First-principles data

Calculations on an O atom (bonded to 2 Si at 1.67 to 1.68 Å and 1 Na at 2.56 Å; bonded to the added Na; 4.1 Å into the amorphous SiO2 from the interface) at interstitial Na (charge +1; 2.9 Å into the amorphous SiO2 from the interface) in a stack of SiO₂/Si₃N₄ with PBEsol ΔSCF on HSE06 geometries (remark: atoms' shifts narrowly missed their lab check; one small model of the interface) yield an O 1s BE shift (reference: mean peak position inside the amorphous SiO₂, defect absent) of 1.02 eV, an O 1s ΔBE (initial-state part, ref. mean BE inside a-SiO₂ without the defect) of 1.31 eV and an O 1s binding energy shift arising from final-state effects, relative to the average line inside the amorphous SiO₂ in the absence of the defect of -0.29 eV. Calculations on an O atom (bonded to 2 Si at 1.65 to 1.66 Å with an angle of 134°; 3.3 Å from the defect's centre; 1.3 Å into the amorphous SiO2 from the Si/SiO2 interface at the channel's upper face) at a Si dangling bond (backed by three Si) (charge +1; 1.0 Å into the Si from the Si/SiO2 interface at the channel's upper face) in a stack of La-doped HfO2/SiO2 on Si(001) with HSE06 ΔSCF (remark: atoms' shifts narrowly missed their lab check; one small model of the interface) yield a defect-induced shift in the O 1s binding energy of the same atom of 0.20 eV. With r2SCAN ΔSCF, we obtain for an O atom (neighbours Ga at 1.82 Å (which has 4 O), In at 2.16 Å (5 O), In at 2.19 Å (6 O); 3.47 Å from the defect) at an O vacancy holding one H (charge +1; as H on metal; the missing O was bonded to 1 In, 1 Ga and 1 Zn; nearest metals In at 2.1 Å, Zn at 2.4 Å, Ga at 3.3 Å, In at 3.5 Å and Zn at 3.7 Å) in amorphous InGaZnO4 of low density (5.24 g/cm³) (remark: not checked against measurements; a learned potential made the glass; includes a lasting rearrangement of the glass; without the cell's charged background, about 0.2 eV higher per unit of positive charge) an O 1s chemical shift in binding energy, referenced to the average of all O sites in the defect-free film of -0.35 eV. With LAK ΔSCF on r2SCAN geometries, we obtain for an O atom (neighbours Ga at 1.95 Å (which has 4 O), In at 2.08 Å (6 O), In at 2.12 Å (5 O), Zn at 2.43 Å (4 O); 2.47 Å from the defect) at interstitial H (charge -1; as H on metal; nearest metals Zn at 1.7 Å, Ga at 1.7 Å, Zn at 2.9 Å, Zn at 3.0 Å and In at 3.3 Å) in amorphous In-Ga-Zn oxide (In:Ga:Zn = 1:1:2) (remark: not checked against measurements; a learned potential made the glass; usually not the lowest form at this charge; includes a lasting rearrangement of the glass; without the cell's charged background, about 0.2 eV higher per unit of positive charge) an O 1s chemical shift in binding energy, referenced to the average of all O sites in the defect-free film of -0.47 eV. Calculations on an O atom (bonded to 2 Zr at 2.13 to 2.16 Å and 2 Hf at 2.17 to 2.22 Å; 2.9 Å from the defect's centre; 4.3 Å into the orthorhombic Hf0.5Zr0.5O2 from the electrode's outer plane that the polarization points towards) at C on O's site (1.4 Å outside the electrode's outer plane that the polarization points towards) in a stack of orthorhombic Hf₀.₅Zr₀.₅O₂ capacitor with TiN(111) electrodes and an excess of 5.6 oxygen atoms per nm² with r2SCAN ΔSCF (remark: atoms' shifts narrowly missed their lab check; one small model of the interface; the oxide has a head-to-head domain wall; the shift's zero is unsure by a few tenths of an eV) yield a core-level O 1s binding-energy shift (relative to the mean line 3 to 5.5 Å from the metal in the orthorhombic Hf0.5Zr0.5O2 without the defect) of -0.15 eV. With LAK ΔSCF on r2SCAN geometries, we obtain for an O atom (bonded to 2 Hf at 2.01 to 2.10 Å and 1 Ta at 2.38 Å; 1.8 Å from the defect's centre; 2.2 Å into the amorphous HfO2 from the electrode's outer plane) at an O vacancy (3.8 Å into the amorphous HfO2 from the electrode's outer plane) in a stack of TaN(001)/a-HfO₂/TaN(001) MIM structure with 4.8 added oxygen atoms per nm² (remark: atoms' shifts narrowly missed their lab check; one small model of the interface; the stack has a lower, rebuilt form) a defect-induced shift in the O 1s binding energy of the same atom of 0.87 eV. With PBEsol ΔSCF on r2SCAN geometries, we obtain for the W-vacancy pair (W_Hf–Va_Zr) in monoclinic ordered Hf₀.₅Zr₀.₅O₂ (Pc, No. 7) (polar orthorhombic phase, Hf and Zr in alternate (001) planes, charge -2, atom: O with 1 W at 1.83 Å, 1 Hf at 2.34 Å and 1 Zr at 2.39 Å, 1.8 Å from the defect) (remark: such values missed their lab check) an O 1s XPS chemical shift vs. the equivalent site in the defect-free crystal of 0.71 eV and a ΔEB(O 1s) relative to the perfect-crystal O site average of 0.48 eV. With r2SCAN ΔSCF, we obtain for the vacancy-H pair (Va_Y–Hᵢ) in C-type Y₂O₃ (charge -2, on the Y site with 6 O at 2.25 to 2.33 Å, atom: O with 1 H at 0.98 Å and 3 Y at 2.33 to 2.42 Å, 1.0 Å from the defect) (remark: such values missed their lab check) an O 1s BE shift vs. pristine crystal of 1.53 eV, an initial-state term of ΔEB(O 1s) (defective minus perfect crystal) of 0.64 eV and a final-state relaxation contribution to the O 1s BE shift from the perfect-lattice value of 0.89 eV. With LAK ΔSCF on r2SCAN geometries, we obtain for an O atom (neighbours Ga at 1.81 Å (which has 4 O), Zn at 1.94 Å (5 O), Zn at 2.10 Å (4 O); 3.42 Å from the defect) at interstitial H (charge -1; as H on metal; nearest metals Zn at 1.8 Å, In at 1.9 Å, Zn at 2.8 Å, Ga at 3.0 Å and Zn at 3.2 Å) in amorphous multicomponent oxide with In, Ga and Zn cations in a mole ratio of 1:2:1 (remark: not checked against measurements; a learned potential made the glass; usually not the lowest form at this charge; includes a lasting rearrangement of the glass; without the cell's charged background, about 0.2 eV higher per unit of positive charge) an O 1s chemical shift in binding energy, referenced to the average of all O sites in the defect-free film of -0.84 eV. With HSE06 ΔSCF, we obtain for an O atom (bonded to 2 Si at 1.54 to 1.66 Å with an angle of 160°; 2.4 Å from the defect's centre; 2.8 Å into the amorphous SiO2 from the interface) at an O vacancy (charge +2; 0.4 Å into the amorphous SiO2 from the interface) in a stack of a-SiO₂/a-InGaZnO₄ stack (model 2) (remark: atoms' shifts narrowly missed their lab check; one small model of the interface; includes a wider rearrangement of the stack; includes this model's interface dipole) an O 1s BE shift (reference: mean peak position inside the amorphous InGaZnO₄, defect absent) of 4.32 eV. Calculations on an O atom (bonded to 2 Si at 1.65 to 1.66 Å with an angle of 139°; 2.6 Å from the defect's centre; 2.9 Å into the amorphous SiO2 from the Si/SiO2 interface at the channel's upper face) at an O vacancy (charge 0; 2.2 Å into the amorphous SiO2 from the Si/SiO2 interface at the channel's upper face) in a stack of Hf0.5Zr0.5O2/SiO2 on Si(001) with r2SCAN ΔSCF on HSE06 geometries (remark: atoms' shifts narrowly missed their lab check; one small model of the interface) yield an O 1s BE shift vs. the mean BE inside defect-free a-SiO₂ on the channel's top surface of -0.40 eV. Calculations on an O atom (neighbours In at 2.09 Å (which has 5 O), In at 2.11 Å (5 O), In at 2.35 Å (6 O), In at 2.39 Å (6 O)) in amorphous In-Zn oxide (In:Zn = 5:1) (defect-free, quenched sample 2) with HSE06 ΔSCF on r2SCAN geometries (remark: not checked against measurements; a learned potential made the glass) yield an O 1s chemical shift in binding energy, referenced to the average of all O sites in the defect-free film of 0.56 eV. With r2SCAN ΔSCF, we obtain for the F-H pair (Fᵢ–Hᵢ) in α-quartz SiO₂ (P3₂21, No. 154) (charge 0, atom: O with 1 H at 0.97 Å and 1 Si at 1.65 Å, 1.0 Å from the defect) (remark: such values missed their lab check) an O 1s BE shift vs. pristine crystal of 0.55 eV, an initial-state term of ΔEB(O 1s) (defective minus perfect crystal) of 0.45 eV and a final-state relaxation contribution to the O 1s BE shift from the perfect-lattice value of 0.10 eV. Calculations on an O atom (bonded to C and Hf, and to Al of the surface; O-C 1.42 Å, O-Hf 2.33 Å, O-surface Al 1.85 Å) of intact adsorbed Hf(OMe)4 on a-Al₂O₃ (7.2 OH/nm²) (coverage 0.90 per nm²) with PBEsol ΔSCF on r2SCAN+rVV10 geometries (remark: not checked against measurements; one small patch, and a learned potential made the glass; the surface is metastable, as it has a lower form; partly dissociated, with a bond stretched by over 18%; a bond of the surface opens) yield an O 1s binding energy shift relative to O bonded to C and Hf in gas-phase Hf(OMe)4 of -0.37 eV. With r2SCAN ΔSCF on HSE06 geometries, we obtain for an O atom (bonded to 2 Si at 1.60 to 1.61 Å with an angle of 140°; 5.9 Å into the amorphous SiO2 from the interface) in a stack of SiO2 on GaN(1-100) (remark: atoms' shifts narrowly missed their lab check; one small model of the interface) a core-level shift (CLS) of O 1s from its mean binding energy at interior sites of the amorphous SiO₂ of 0.01 eV. With r2SCAN ΔSCF on HSE06 geometries, we obtain for an O atom (bonded to 2 Si at 1.64 to 1.65 Å with an angle of 152°; 1.5 Å from the defect's centre; 1.0 Å into the amorphous SiO2 from the interface) at a Ge vacancy (charge 0; 0.5 Å into the Si0.75Ge0.25 from the interface) in a stack of SiO2 on Si0.75Ge0.25(001) strained to Si (remark: atoms' shifts narrowly missed their lab check; one small model of the interface; the alloy is an ordered stand-in; atoms move off their sites) an O 1s BE shift (reference: mean peak position inside the amorphous SiO₂, defect absent) of -0.58 eV.